Calculated properties

| compound | system | functional | remark | thermochemical threshold Eth(0 K) [eV] |
|---|---|---|---|---|
| gas-phase dissociative electron attachment e⁻ + Zr(OMe)4(OMe2) → Zr(OMe)3(OMe2)⁻ (as loosely held pieces) + OCH3 | - | r2SCAN-D4//ωB97X-D3(BJ) | not checked against measurements | 4.67 |
| gas-phase dissociative electron attachment e⁻ + In(NH2)(NHtBu)2 → In(NH2)(NHtBu)⁻ + NHtBu | - | ωB97M-V//ωB97X-D3(BJ) | not checked against measurements | 0.96 |
| gas-phase dissociative ionization e⁻ + MnCp(C2Me2)(CO) → Mn(C2Me2)(CO)⁺ + Cp + 2 e⁻ | C2Me2: 2-butyne | B2GP-PLYP-D3(BJ)//ωB97X-D3(BJ) | not checked against measurements; a ground state's spin is unsure; spin-contaminated | 9.13 |
| gas-phase dissociative ionization e⁻ + MgCp(SiH3) → MgCp⁺ + SiH3 + 2 e⁻ | - | r2SCAN-D4//ωB97X-D3(BJ) | not checked against measurements | 9.05 |